{"formula": "Pd2Au7", "sg": "P-31m", "xc": "DFT-PBEsol", "energy of formation [eV per atom]": -0.1}